When an O atom (bonded to 2 In and 2 Zn; 3.78 Å from the defect) at interstitial H (charge -1; as a hydroxyl; nearest metals Zn at 2.5 Å, In at 2.7 Å, In at 2.9 Å, Zn at 3.0 Å and In at 3.4 Å) in amorphous InGaZnO4 of low density (5.24 g/cm³) is calculated with r2SCAN (remark: not checked against measurements; a learned potential made the glass; the structure isn't a minimum in HSE06; it may ionize in a larger cell; metals trap two of the electrons, and in HSE06 such forms are almost never as stable as charge +1; without the cell's charged background, about 0.2 eV higher per unit of positive charge; with the core hole its sign may differ), the initial-state chemical shift of the O 1s binding energy from its mean in the defect-free film is -0.35 eV and the O 1s binding energy shift without final-state effects, relative to the same atom in the absence of the defect is -0.06 eV.